With DFT (r2SCAN), we obtain for S diffusion along the Σ9 (114)[1-10] symmetric tilt grain boundary in fcc Ir (remark: this method missed its lab check) an energy of the substitutional S above the most stable state of S there of 0.06 eV, an energy of the pair of substitutional S and a vacancy on Ir sites above the most stable state of S there of 0.20 eV and an energy of the S interstitial or interstitialcy above the most stable state of S there of 0.00 eV.
With DD-RSH-CAM, we obtain for Au on the Ge site in ordered GeSe₀.₂₅S₀.₇₅ (space group P1̄) (ordered alloy, Wyckoff position 2i with 2 S and 1 Se neighbors at an average distance of 2.48 Å) (remark: a charge may not be stable; this method missed its lab check) a highest stable charge of 1 e.
With DD-PBE0 on HSE06 geometries, we obtain for S on the N site complexed with Mn on the Ga site in wurtzite gallium(III) nitride (charge +1, spin 2, about Cs symmetry, nucleus: Ga with 4 N at 1.94 to 1.96 Å, 3.29 Å from the atom with the most spin, mean of 2 alike) a net spin on the atom (in its Voronoi cell) of 0.009 electrons.
With rev-vdW-DF2, we obtain for the reaction of adsorbed Si₂H₆ with adsorbed chlorine to form adsorbed SiH₃SiH₂ and adsorbed HCl on Co/Si-terminated CoSi(100) carrying 8.5 preadsorbed Cl atoms per nm² (surface cell area 1.17 nm²) (remark: this method missed its lab check on clean surfaces' barriers; the surface itself rearranges; the layer rearranges into a higher form than its reference, and a lower one may exist; it binds differently on the clean surface) an energy of the transition state less that on the clean surface, both relative to the gas of 4.18 eV.
Calculations on one N2 molecule in Hf₂Si₂O₅N₂ with an amorphous structure with PBE0-D3(BJ) on r²SCAN+rVV10 geometries (remark: not checked against measurements; a learned potential made the glass; for the intact gas, which may also react with the glass; in some cells the barrier is only a lower bound for its path, or the gas is partly an ion, which semilocal DFT favours) yield a barrier to permeation (highest point of the easiest path through the glass, relative to the free gas, median over 5 cells) of 2.99 eV and a barrier to diffusion (highest point of the easiest path through the glass, relative to the lowest site, median over 5 cells) of 2.85 eV.
Calculations on Co on Zn's site in zinc-blende ZnS (space group F-43m) with DD-RSH-CAM (remark: this method missed its lab check) yield an only stable charge of 0.00 e.
With DD-PBE0 on HSE06 geometries, we obtain for O at an interstitial site complexed with Be on the Si site in 4H-carborundum (space group P6₃mc) (4H polytype, charge -1, spin 1/2, on the quasi-cubic site of Si, about Cs symmetry, nucleus: C with 4 Si at 1.85 to 1.90 Å, 2.82 Å from the atom with the most spin, mean of 2 alike) an isotropic ¹³C hyperfine coupling a of 11.2 MHz, an axial ¹³C hyperfine coupling b (A∥ = a + 2b) of 2.52 MHz and a net spin on the atom (in its Voronoi cell) of 0.021 electrons.
Calculations on an N dangling-bond defect (two Si back bonds) near the nitrogen-incorporated SiO₂/Si(110) interface (0.3 Å into the amorphous SiO2 from interface 2, total charge 0, reaction: N-H → bare N + H on a nearby anion) with DFT (r2SCAN) (remark: one path at one site in one model; not checked against measurements) yield a forward barrier of 2.30 eV.
Calculations on an O atom (neighbours Ga at 1.88 Å (which has 3 O), In at 2.10 Å (5 O), In at 2.14 Å (5 O); 2.59 Å from the defect) at an O vacancy with one H 2.7 Å away (charge -1; as H on metal; the missing O was bonded to 3 In; the metals nearest to the vacant site are Ga at 1.6 Å, In at 2.1 Å, In at 2.1 Å, In at 2.2 Å and In at 3.9 Å) in amorphous oxide with a metal composition of In:Ga:Zn = 10:1:1 with LAK on r²SCAN geometries (remark: such values missed their lab check; a learned potential made the glass; it may ionize in a larger cell; metals trap two of the electrons, and in HSE06 such forms are almost never as stable as charge +1) yield a quadrupole coupling C_Q of ¹⁷O of 4.32 MHz and a field-gradient asymmetry η of 0.88.
With RPBE//r²SCAN+rVV10, we obtain for the etch step Cl2(g) → Cl (on a further Ge) + Cl (on a further Si), with the surface's Si-Ge parted (the first reaction of Cl2 near the Ge-Si back bond of (*Ge)(*Si)(*SiH)GeH) on Si₀.₅Ge₀.₅(100)-(2×1):H (one H per dimer atom) (at a site with one Ge that starts bonded to H at 1.54, Si at 2.40, Si at 2.46 and Ge at 2.44 Å, 1.22 nm² cell) (remark: not checked against measurements; one random arrangement of the alloy) an adsorption energy before reaction (negative if bound) of 0.08 eV and a reaction energy (from the separated reactants to the product) of -2.30 eV.
With hybrid DFT (HSE06), we obtain for a missing Ga atom complexed with Mg on the Ga site in β-gallia (space group C2/m) (on Ga bonded to 4 O at 1.84 Å on average and Ga bonded to 4 O at 1.84 Å on average, magnetization 2 μB per cell at charge +2 and 1 μB per cell at charge +1) (remark: the same atoms are lower as another defect; such values missed their lab check) an effective phonon energy (charge +2, along the +2/+1 configuration coordinate) of 35 meV, a relaxation energy (charge +1, from the geometry of charge +2) of 1.38 eV, a Huang Rhys factor (charge +1, from the geometry of charge +2) of 31, an effective phonon energy (charge +1, along the +2/+1 configuration coordinate) of 39 meV and an emission width at 0 K (electron capture at charge +2) of 0.60 eV.
Calculations on a C atom (in C2H5Zn; bonded to 2 H, C and Zn) of the adsorbed product of the step ZnEt2 → ZnEt* + Et* on pristine TiN (100) facet (adsorbed at an areal density of 0.86/nm²) with PBEsol ΔSCF on r²SCAN+rVV10 geometries (remark: not checked against measurements; the product may have lower forms) yield a core-level C 1s binding-energy shift (relative to C bonded to 2 H, C and Zn in gaseous ZnEt2, after adding the adsorbate-free surface's work function) of -2.73 eV.
With r²SCAN+rVV10, we obtain for a surface Ru atom (bonded to 9 Ru, and to Zn of the adsorbate; 0.1 Å above the adsorbate-free surface's top heavy atom; one of 2 alike) beside intact adsorbed ZnMe2 on clean Ru(0001) (adsorbed at an areal density of 0.99/nm²) (remark: at best metastable, as a reacted form is lower) a shortest bond length Ru-Ru of 2.60 Å, a longest bond length Ru-Ru of 2.84 Å and a bond length Ru-Zn (to the adsorbate) of 2.51 Å.
Calculations on the aqueous cleavage of the Si-H bond of Si(OH)3-H by HF with H3O⁺ (3 further explicit waters, etchant at 1 mol/L, its parts already together, associative path) with LC-ωPBE-D3(BJ)/SMD//B3LYP-D4 (remark: this method missed its lab check) yield a Gibbs energy barrier at 25 °C (largest rise from the reactants or any minimum reached first) of 77.5 kJ/mol and a log10 of the Eyring rate per bond in s⁻¹ (25 °C, 1 mol/L of preassociated etchant) of -0.8.
With DFT (PBEsol), we obtain for migration of ruthenium in the plane of the coincidence interface between Cu(111) and the Ti-terminated (111) face of TiN (lattices matched 4:3 by surface cells, in-plane rotation 30°, TiN lattice strained to fit by -2.4% and -2.4%) (remark: the same calculation in r2SCAN missed its lab check; an idealized interface; may depend on the cell's width) an activation energy in the easiest direction minus the bulk's of -0.68 eV and an activation energy in the easiest direction minus the bulk's, plus the segregation energy of -1.60 eV.
Calculations on the migration of one CH₃CH(CH₂)CH₃ group from surface-bound Al(CH₃CH(CH₂)CH₃)3Br to surface-bound TaBr₄ to produce Al(CH₃CH(CH₂)CH₃)2Br* and Ta(CH₃CH(CH₂)CH₃)Br₄* on the Al-terminated Al₃Ta(110) slab with rev-vdW-DF2 (remark: this method missed its lab check; a much lower path may exist) yield an activation barrier from the separately adsorbed reactants of 1.77 eV.
With r²SCAN+rVV10, we obtain for tetragonal (P42/nmc) ZrO2 with Sn on 6.25% of the cation sites (clamped to the polar phase's (001) plane at -2% biaxial strain, in its own lowest orientation, one quasi-random Zr30Sn2O64 cell) a mean Bader charge of Sn of 2.59 e, a mean Bader charge of Zr of 2.69 e and a mean Bader charge of O of -1.34 e.
Calculations on vanadium on the Zr site in ZrN (zirconium mononitride) (space group Fm3̄m) with RPBE on r²SCAN geometries (remark: not checked against measurements) yield a solution energy (against bulk V and bulk Zr) of 1.88 eV.
Calculations on Ta(NH₂)₂Br₃ + NH₃ → Ta(NH₂)₃Br₂ + HBr (gas-phase protonolysis) with ωB97X-D3(BJ) yield a reaction entropy at 298 K and 1 bar of -3.0 J/(mol K) and a zero-point contribution to the reaction enthalpy of -9.2 kJ/mol.
With rev-vdW-DF2, we obtain for the reaction 2 Ni(Me-amd)2(g) + SiH3CH3(g) → Ni2Si(s) + 4 CH3NC(CH3)NCH2(g) + 7/2 H2(g) + CH3(g) (Me-amd: N,N'-dimethylacetamidinate) (remark: this method missed its lab check, putting depositions too far uphill) an electronic reaction energy of 4.07 eV, a reaction free energy with each gas at 1 bar (200 °C) of -0.38 eV, a reaction free energy with each gas at 1 bar (300 °C) of -1.14 eV and a reaction free energy with each gas at 1 bar (400 °C) of -1.91 eV.
Calculations on an added Y atom in a-Ir₄₅Ta₅₅ (geometry-optimized from the largest cavities, site average) with DFT (r2SCAN) (remark: not checked against measurements; a learned potential made the glass) yield a solution energy (against bulk Y) of 1.10 eV and a solution energy at the easiest hop's saddle (against bulk Y) of 4.21 eV.
Calculations on an In atom (bonded to 5 O; to 6 O without the defect; 2.47 Å from the defect) at an O vacancy holding one H (charge +1; as H on metal; the missing O was bonded to 1 In, 1 Ga and 2 Zn; nearest metals Ga at 1.8 Å, Zn at 2.2 Å, In at 2.5 Å, Zn at 2.9 Å and Ga at 3.2 Å) in amorphous oxide with a metal composition of In:Ga:Zn = 1:1:2 with DFT (r2SCAN) (remark: such values missed their lab check, which had only other elements; a learned potential made the glass) yield a quadrupole coupling C_Q of ¹¹⁵In of 426 MHz and a field-gradient asymmetry η of 0.50.
Calculations on H at an interstitial site complexed with Ta on the Hf site in ordered Hf₀.₅Zr₀.₅O₂ (space group Pc) (net magnetization 0 μB (q = 0), 1 μB (q = -1), metastable geometry for q = -1) with HISS (remark: from an extrapolated curve; such barriers missed their lab check, and real ones can be far lower) yield a classical capture barrier from the configuration-coordinate curves (electron capture at charge 0) of 0.01 eV.
Calculations on the transition state of the gas-phase protolysis Rh(cod)Cp + HBr → Rh(cod)Br + CpH (singlet path; cod: 1,5-cyclooctadiene) with ωB97X-D3(BJ) yield a Rh-C distance (breaking bond) of 2.22 Å, a Rh-C Mayer bond order (breaking bond) of 1.87, a H-Br distance (breaking bond) of 1.97 Å, a H-Br Mayer bond order (breaking bond) of 0.37, a Rh-Br distance (forming bond) of 3.75 Å and a Rh-Br Mayer bond order (forming bond) of 0.10.
Calculations on the cleavage of the Si–N bond in the silicon nitride model cluster Si(OH)₃-NHSi(OH)₃ by aqueous HF₂⁻ in the presence of NH₄⁺ (reactants plus 3 explicit H2O, preformed etchant complex conc. 1 M, associative mechanism) with LC-ωPBE-D3(BJ)/SMD//B3LYP-D4 (remark: this method missed its lab check) yield a Gibbs energy of the reactant complex relative to the separated reactants (25 °C) of 6.8 kJ/mol, a Gibbs energy of the first transition state relative to the separated reactants (Si-F forms, 25 °C) of 50.3 kJ/mol, a Gibbs energy of the first intermediate relative to the separated reactants (adduct, 25 °C) of 25.4 kJ/mol, a Gibbs energy of the second transition state relative to the separated reactants (H transfer, 25 °C) of 40.2 kJ/mol, a Gibbs energy of the second intermediate relative to the separated reactants (adduct, 25 °C) of -6.5 kJ/mol and a Gibbs energy of the third transition state relative to the separated reactants (Si-N breaks, 25 °C) of 4.6 kJ/mol.
With rev-vdW-DF2, we obtain for the surface reaction AlH(CH₃)* → Al(CH₃)* + H* on aluminum-terminated D023-ZrAl₃(110) (remark: this method missed its lab check) an activation barrier from the adsorbed reactant of 0.24 eV.
Calculations on gaseous W(CO)4(NCMe) (name: (acetonitrile)tetracarbonyltungsten) with ωB97X-D3(BJ) yield a largest C-W-N angle of 131 degrees.
With DFT (r2SCAN), we obtain for ordered Pt-for-Cu substitution (1 per 16 Cu sites) in Cu (copper) (space group Fm3̄m) (Cu₁₅Pt, no net charge, symmetry Im-3m, stretched along [110], other stresses zero) a transverse strain (along [001], at 1% tensile strain) of -0.8 %, a transverse strain (along [001], at 2.5% tensile strain) of -2.1 %, a transverse strain (along [001], at 5% tensile strain) of -4.4 %, a transverse strain (along [001], at 6.2% tensile strain) of -5.6 %, a transverse strain (along [001], at 7.5% tensile strain) of -6.9 % and a transverse strain (along [001], at 8.8% tensile strain) of -8.3 %.
With r²SCAN+rVV10, we obtain for a polar o-phase (Pca21) HfO₂ (100) film with 6 layers of metal ions and vacuum on both sides (polar axis c, 1×2 cell, bare, doped with 1 Ta for Hf and 1 N for O per 51 Å² cell, dopants in the middle layers) (remark: not checked against measurements; the doped film is only metastable; the k-mesh can miss a band edge) an ionisation energy (face with the higher vacuum level) of 7.67 eV, an ionisation energy (face with the lower vacuum level) of 7.63 eV, an electron affinity (face with the higher vacuum level) of 3.76 eV, an electron affinity (face with the lower vacuum level) of 3.72 eV and a calculated band gap (counting any surface states) of 3.91 eV.
With r²SCAN+rVV10, we obtain for the band of the twist of SiH2 bonded to two O (mixed with the torsion of OH bonded to Si; one mode per cell) at the reacting site after the step O-SiH2(NEt2)* + H2O → O-SiH2(OH)* + HNEt2 (earlier: SiH2(NEt2)2 binds at O-H and loses NEt2 as HNEt2) on amorphous InGaZnO₄ with 6.9 OH/nm² (cell area 1.2 nm²) (remark: such values missed their lab check in r2SCAN+rVV10; one small patch, and a learned potential made the glass; the product may have lower forms) a harmonic wavenumber of 732 cm-1 and a harmonic wavenumber with D in place of H of 543 cm-1.
Calculations on a surface Si atom (bonded to 4 Co and 2 Si, and to Ti of the adsorbate; 1.4 Å below the adsorbate-free surface's top heavy atom) beside reacted TiI4 (split into I3Ti (on Co and Si) and I (on Co and Si)) on bare CoSi2(111), ending in a Si-Co-Si trilayer (coverage 0.91 per nm²) with PBEsol ΔSCF on r²SCAN+rVV10 geometries (remark: its lab check passed, but had no case like this; other products may be lower) yield a core-level Si 2p3/2 binding energy (from the Fermi level, calibrated to one measured line) of 99.82 eV and a core-level Si 2p3/2 binding-energy shift (relative to the substrate's own line) of 0.24 eV.
With LAK on r²SCAN geometries, we obtain for an O atom (bonded to 4 Zn; 3.72 Å from the defect) at interstitial H (charge +1; as a hydroxyl; nearest metals Zn at 2.3 Å, Zn at 2.4 Å, Zn at 2.5 Å, Zn at 2.8 Å and In at 3.3 Å) in amorphous In-Zn oxide (In:Zn = 1:3) (remark: such values missed their lab check; a learned potential made the glass; includes a lasting rearrangement of the glass) a quadrupole coupling C_Q of ¹⁷O of -1.37 MHz.